Calculations on hexagonal ReB2 (P63/mmc) with DFT (PBEsol) yield a density of states within about 0.2 eV of the Fermi energy of 0.211 states/eV per atom, an isotropically averaged Drude plasma energy of 6.138 eV, a Drude plasma frequency for light polarized in the basal plane of 4.569 eV, a c-axis Drude plasma frequency of 8.441 eV, a ρ × λ (directional average) of 10.79 10⁻¹⁶ Ω m² and a ρλ perpendicular to the c-axis of 17.20 10⁻¹⁶ Ω m².